Computed values

With LAK + Boltzmann transport with a constant relaxation time, we obtain for Y2Ni12As7 in No. 174 (r2SCAN-relaxed structure) (remark: the same calculation in r2SCAN missed its lab check on Hall coefficients for a constant mean free path; so anisotropic that a polycrystal's value can lie far from the mean) a 295 K ordinary Hall coeff. (low field, B along a, − for electrons, + for holes) of 3.64 ×10⁻¹⁰ m³/C, a normal Hall coefficient at 295 K in a weak magnetic field parallel to c (negative for n-type conduction) of 6.10 ×10⁻¹⁰ m³/C and a low-field ordinary Hall constant at 295 K, averaged over field directions (positive if hole-like) of 4.46 ×10⁻¹⁰ m³/C.